First-principles data

In experiments on YMn2Ge2 (I4/mmm), the ordered moment is 2.95 μB (for Mn). BEEF-vdW gives YMn2Ge2 in I4/mmm an electronic DOS in a window of about ±0.2 eV centered on the Fermi energy of 0.595 states/eV per atom, a spin polarisation in the vicinity of the Fermi level of -30.89 % and a maximum local spin moment of 2.222 μ_B.